Simulation summary

Task: estimate the PET-OMat-S (machine-learned potential) result for trigonal Sr$_2$MnZnO$_2$SeS in P3m1, No. 156 ((1,1) superlattice).
Answer: B$_0$ 56 GPa

Task: estimate the MACE-MPA-0 (machine-learned potential) result for orthorhombic LaAuInGa$_2$ in Imm2, No. 44.
Answer: B$_0$ 71 GPa

Task: estimate the DFT (PBEsol) result for MoCoIr2 in P4/mmm.
Answer: B$_0$ 339 GPa

Q: What does BEEF-vdW give for CuInSeS in Pm (2 + 2 superlattice)?
A: The B$_0$ is 54 GPa.

Task: estimate the SevenNet-0 (machine-learned potential) result for In2Ga2P2AsSb in P-4 (2 + 2 superlattice).
Answer: B$_0$ 50 GPa

Q: What does SevenNet-0 (machine-learned potential) give for monoclinic Ti$_6$SnGeN$_2$ in C2/m, No. 12 ((2,2) superlattice)?
A: The B$_0$ is 145 GPa.

Task: estimate the PET-OMAD-S (machine-learned potential) result for monoclinic MgAl$_2$Se$_2$S$_2$ in C2, No. 5 ((1,1) superlattice).
Answer: B$_0$ 38 GPa

Task: estimate the EAM (force field) result for tetragonal MoW in P4/nmm, No. 129 ((4,4) superlattice).
Answer: B$_0$ 288 GPa

Task: estimate the PET-OMAD-S (machine-learned potential) result for monoclinic YGaGe in P2/c, No. 13 ((2,2) superlattice).
Answer: B$_0$ 71 GPa

Q: What does SevenNet-l3i5 (machine-learned potential) give for orthorhombic Mg$_4$La$_6$GaSn in Cmmm, No. 65 ((1,1) superlattice)?
A: The B$_0$ is 37 GPa.

Q: What does DFT (LDA) give for trigonal AlAg in P$\bar{3}$m1, No. 164 ((4,4) superlattice)?
A: The B$_0$ is 105 GPa.

Task: estimate the MACE-MPA-0 (machine-learned potential) result for tetragonal MgAlY$_6$C$_2$ in P4/mmm, No. 123 ((1,1) superlattice).
Answer: B$_0$ 71 GPa

Q: What does DFT (r2SCAN) give for monoclinic OsRuN$_4$ in P2/m, No. 10 ((1,1) superlattice)?
A: The B$_0$ is 350 GPa.

Task: estimate the EAM (force field) result for monoclinic Co$_2$Ni$_3$Pt$_3$Al$_4$ in Pm, No. 6 ((1,1) superlattice) (remark: doubtful: it relaxed to a cell whose proportions differ from the given one's by over 8%).
Answer: B$_0$ 146 GPa

Q: What does DFT (PBEsol) give for rhombohedral V$_2$Ru$_3$Ir$_3$ in R$\bar{3}$m, No. 166 ((1,1) superlattice)?
A: The B$_0$ is 333 GPa.

Task: estimate the EAM (force field) result for orthorhombic Mo$_2$Pd$_3$Au$_3$ in Pmmn, No. 59 ((2,2) superlattice).
Answer: B$_0$ 154 GPa